Calculated properties

Compound; Case; Functional; Remark; Result
As vacancy near the interface of Al₂O₃ on an As-terminated GaAs(001) surface; 0.7 Å from interface 1 toward the GaAs bulk, top As-terminated (001) GaAs/Al₂O₃ boundary, bonds to 2 Al + 2 Ga; HISS; "one site in one model; shallow levels aren't counted; includes a wider rearrangement of the stack; the defect moves or rebonds away from this site"; "most stable defect charge state with the Fermi energy at the valence-band maximum of GaAs 1 e; stable defect charge state at E_F = E_C of GaAs -1 e"
amorphous InGaZnO_x (In/Ga/Zn molar ratio 1/4/1); "O atom (bonded to 3 Ga; 3.56 Å from the defect) at interstitial H (charge -1; as a hydroxyl; nearest metals Ga at 2.3 Å, Ga at 2.5 Å, Ga at 2.5 Å, Ga at 2.6 Å and Ga at 2.7 Å)"; LAK on r²SCAN geometries; "such values missed their lab check; a learned potential made the glass; it may ionize in a larger cell; metals trap two of the electrons, and in HSE06 such forms are almost never as stable as charge +1"; ¹⁷O C_Q 5.66 MHz
Ta-O bond breaking by H2O, with assistance from NH₃, in the water-solvated TaO(OH)₂-OTaO(OH)₂ cluster model of Ta₂O₅; 3 additional explicit water molecules, 1 M etchant, hydrolysis; LC-ωPBE-D3(BJ)/SMD//B3LYP-D4; "this method missed its lab check; no saddle was found, so a constrained structure stands in for it; includes the metal's uptake of water; the metal may hold too few waters; forms with a further bridge, which can be much lower, were left out"; free energy barrier to Ta–O bond breaking measured from the isolated reactants at 25 °C -59.7 kJ mol⁻¹
alpha-aluminum oxide; arsenic replacing aluminum (AsAl), spin-polarized, total moment 1 μB at charge state +1 and 0 μB at charge state 0; r2SCAN; one charge is never the lowest (negative U); "ΔQ (+1/0) 1.46 amu^½ Å; max. atomic displacement, +1/0 0.13 Å"